Simulation summary

At the PBEsol level, a (0001) slab of hexagonal AlC$_2$Nb$_4$ in P6$_3$/mmc, No. 194 shows a γ$_{surf}$ of 2.49 J/m^2.
According to r2SCAN, rhombohedral Ca$_2$ClN in R-3m, No. 166 has a volume per atom of 18.9 A^3/atom.